Simulation summary

compound & symmetry & method & result & measured \\
\hline
InTaF6 & P-31c & PBE & magnetic moment 0.00 Bohr magnetons per atom & - \\
EuCuAs & P63/mmc & r2SCAN & ρ$_{calc}$ 7.65 g/cm³; formation energy ΔE$_{cp}$ relative to the most competing phases -73 meV atom⁻¹; cohesive energy per atom 3.96 eV atom⁻¹; DOS(E$_F$) 0.32 per eV per atom & - \\
AuNi$_4$Gd & F$\bar{4}$3m & r2SCAN & magnetic moment 0.93 Bohr magnetons per atom & - \\
WRe2C & P-6m2 & r2SCAN & ρ$_{calc}$ 18.55 g/cm³; formation energy ΔE$_{cp}$ relative to the most competing phases 206 meV atom⁻¹; cohesive energy per atom 7.55 eV atom⁻¹; DOS(E$_F$) 0.59 per eV per atom & - \\
RhMgCaH$_5$ & P4/nmm & DD-r2SCANH with spin-orbit coupling & lowest direct band-to-band transition energy minus band gap in DD-r2SCANH 0.85 eV & - \\
MoV$_2$Cl$_7$ & Cc & r2SCAN+U+rVV10 & ρ$_{calc}$ 3.35 g/cm³; formation energy ΔE$_{cp}$ relative to the most competing phases 61 meV atom⁻¹ & - \\
MnCo3C & Pm-3m, no. 221 & r2SCAN & ρ$_{calc}$ 7.68 g/cm³; cohesive energy per atom 4.98 eV atom⁻¹; DOS(E$_F$) 0.46 per eV per atom & - \\
FePd3B & Pnma & r2SCAN & E$_f$ -0.09 eV atom⁻¹ & - \\
MnSe$_2$O$_6$ & P2$_1$/c & r2SCAN+rVV10 & ρ$_{calc}$ 4.22 g/cm³; formation energy ΔE$_{cp}$ relative to the most competing phases -50 meV atom⁻¹; cohesive energy per atom 4.13 eV atom⁻¹ & - \\
rutile-type SiO$_2$ & - & r2SCAN & E$_f$ -2.88 eV atom⁻¹ & formation enthalpy -874.4 kJ/mol (stishovite, 298 K) \\
U4B3C5 & Pmm2 & r2SCAN & atomic volume 11.9 Å3/atom & - \\
Al$_2$MnO$_4$ spinel & Fd$\bar{3}$m & r2SCAN+U & E$_f$ -3.02 eV atom⁻¹ & formation enthalpy -2100.4 kJ/mol (cubic, 298 K) \\